DFT results

initially clean Ge(100)-p(2×2) with buckled dimers after adsorption of 12.5 Cl atoms per nm², reaction 1/2 Cl2(g) → Cl(surface), A = 1.28 nm² per surface cell / r2SCAN+rVV10 (remark: this method missed its lab check on metals; a rebuilt layer, which a real surface needn't reach) / cumulative average reaction energy up to this coverage, starting from zero -1.80 eV / average reaction energy from 9.4 per nm² to this coverage -1.49 eV